{"compound": "tetragonal KLi4Rb3Te4", "space_group": "I4mm, No. 107", "system": "-1.5% biaxial strain in the (001) plane", "method": "PBEsol", "total energy per atom referenced to zero strain [meV atom⁻¹]": 1.550, "direction-averaged in-plane stress σ_ip (positive for tension) [GPa]": -0.549}
{"compound": "monoclinic CoFe10Pd", "space_group": "C2/m, No. 12", "system": "-1% uniaxial strain along [010]", "method": "r2SCAN", "DOS near E_F (about ±0.4 eV) [states/eV per atom]": 0.533, "degree of spin polarisation around E_F [%]": -51.72, "largest on-site spin moment [Bohr magnetons]": 3.016, "total energy per atom referenced to zero strain [meV atom⁻¹]": 0.483, "longitudinal stress in uniaxial tension (+) or compression (−) [GPa]": -1.447}
{"compound": "tetragonal InNaSnTe4", "space_group": "I-4, No. 82", "method": "r2SCAN", "volume [Å^3/atom]": 38.9}
{"compound": "MgIrRhAl", "space_group": "F-43m", "system": "+1% biaxial strain in the (001) plane", "method": "HSE06", "calculated band gap [eV]": 0.00}